HISS predicts that a substitutional nitrogen impurity (N_O) in amorphous InGaZnO₄ prepared by melt quenching at 3 K/ps (at an O site originally bonded to Ga at 1.89 Å, Ga at 1.89 Å, Ga at 1.92 Å) (remark: a learned potential made the glass; not checked against measurements, and a related check on crystals missed; one site in one model) has a reaction energy of filling the O vacancy (negative if favourable) (from ½N2, charge 0 when empty and -1 when filled, Fermi level at the conduction band minimum) of -0.50 eV and a reaction energy of filling the O vacancy (negative if favourable) (from ½N2, charge +2 when empty and -1 when filled, Fermi level at the conduction band minimum) of 0.40 eV.